## Pt₃B₂S₆ [P6/m]
DFT-HSE06 results
calculated least direct gap: 1.34 eV

## MgBeS₂ [I4̄2d]
DFT-HSE06 results
calculated least direct gap: 4.16 eV
density: 2.24 g/cm³
energy above competing phases: 59 meV/atom